orthorhombic Mn$_2$BiLaO$_6$ [Pmc2$_1$, no. 26] by r²SCAN+U → volume 12.3 Å³/atom
hexagonal VTaGeC [P6$_3$mc, no. 186] by r2SCAN meta-GGA → permittivity at 633 nm (ε1) 1.0, permittivity at 633 nm (ε2) 15